{"compound": "2H-MoSe2", "system": "Si interstitial (Si_i), in the growth that favours it most, with chemical potentials relative to the elements of -0.24 eV for Si", "method": "r2SCAN+rVV10 with HSE06 band edges", "remark": "a lower state may be missing; not checked against measurements", "formation energy with Fermi level at valence band top (charge +2) [eV]": 2.17, "formation energy with Fermi level at valence band top (charge +1) [eV]": 2.97, "formation energy with Fermi level at valence band top (charge 0) [eV]": 3.48, "formation energy with Fermi level at valence band top (charge -1) [eV]": 4.84, "formation energy with Fermi level at valence band top (charge -2) [eV]": 5.61, "formation energy with Fermi level in mid gap [eV]": 3.48}
{"compound": "product complex (PC) for the abstraction WF6(g) + SiH3(g) → WF5(g) + SiH3F(g)", "system": "doublet", "method": "PBE0-D3(BJ)//ωB97X-D3(BJ)", "remark": "not checked against measurements; strong spin-orbit coupling is left out", "enthalpy at 298 K relative to the separated reactants [kJ/mol]": -162.8}
{"compound": "a-SiO2 (4.1 OH/nm²)", "system": "reaction O-H* + Ru(EtCp)2 → O-Ru(EtCp)* + EtCpH (Ru(EtCp)2 = bis(ethylcyclopentadienyl)ruthenium) at a full inhibitor layer of methanesulfonic acid (bound by MeSO3H + OH* → CH3SO3* + H2O; 3.4 per nm²), 1.45 nm² cell", "method": "r2SCAN+rVV10", "remark": "a spectator ligand has slipped on or left its metal; one patch of a glass that a learned potential made; the slab has a lower form", "Bader charge of the reacting O atom at the transition state [e]": -1.46, "Bader charge of the reacting H atom at the transition state [e]": 0.29, "Bader charge of the reacting Ru atom at the transition state [e]": 0.61, "Bader charge of the reacting C atom at the transition state [e]": -0.08}
{"compound": "BF2 on W(110)", "method": "RPBE//rev-vdW-DF2", "remark": "the same calculation in rev-vdW-DF2 missed its lab check", "formation energy (against HF(g), BH3(g) and H2(g)) [eV]": -2.78}
{"compound": "Rh/Rh(111), single adatom at a B-type step with alternating Rh and Ta edge atoms", "method": "r2SCAN+rVV10", "remark": "this method missed its lab check on barriers; the slab's magnetism may be an artefact; the added element's arrangement is assumed", "hopping barrier on the upper terrace [eV]": 0.204, "hopping barrier along the step's foot [eV]": 0.809, "barrier for descending the step by a hop, from its upper edge [eV]": 0.463, "Ehrlich-Schwoebel barrier by a hop (descent saddle less terrace saddle) [eV]": -0.159, "barrier for descending the step by exchange, from its upper edge [eV]": 0.179, "Ehrlich-Schwoebel barrier by exchange (descent saddle less terrace saddle) [eV]": -0.443}
{"compound": "Cl atom transfer from adsorbed SiCl2F2 to the Si-terminated NbSi2(10-12) surface, leaving SiClF2*", "method": "rev-vdW-DF2", "remark": "not checked against measurements", "reaction energy (each species adsorbed separately) [eV]": -1.07}
{"compound": "1H-MoTe2 monolayer, free-standing, with one top-side Te point vacancy and one Pt atom", "method": "HSE06+rVV10 on r2SCAN+rVV10 geometries", "remark": "not checked against measurements; from below, a trap on the path costs more to leave", "barrier to pass through the sheet from where it lands (from above) [eV]": 3.37, "barrier to pass through the sheet from where it lands (from below) [eV]": 0.63}
{"compound": "the gas-phase dissociation Co(NH2)⁺ → Co + NH2⁺", "method": "ωB97M-V//ωB97X-D3(BJ)", "remark": "not checked against measurements", "dissociation energy at 0 K [eV]": 6.78}